Formula; Space group; Case; Functional; Remark; Result
BeO; P42/mnm; +1.5% biaxial strain in the (110) plane; Tersoff (force field); -; "energy relative to the unstrained cell 4.542 meV/atom; mean in-plane stress, positive in tension 5.635 GPa"
Cu2InGaSe3S; Cm; -; DFT (r2SCAN); -; "highest zone-centre vibration of the computed cell 320.1 cm⁻¹; energy of mixing from Cu2InGaS4 and Cu2InGaSe4 in the I-42m structure 3.019 meV/atom"
SrCuLaSe3; P2_1/m; -; DFT (PBEsol); -; elastic Debye temperature 237.2 K
CdZn3Se3Te; Pmm2; uniaxially strained by +1.2% along [010]; PET-OMat-S (machine-learned potential); without LO-TO splitting; highest zone-center phonon frequency 209 cm⁻¹
CaZn2Al; R-3m; at the lattice parameters of CaCu2Al; DFT (PBEsol); -; resistivity at 300 K 18.3 μΩ cm
SrLaZnNbO6; P1; -; hybrid DFT (HSE06); doubtful; formation energy -2.85 eV per atom
Ga3AlAs2Sb2; P3m1; -; r²SCAN+SOC; -; calculated band gap 0.00 eV
V6Mo3ZnRu2; Immm; -; HSE03; -; calculated band gap 0.00 eV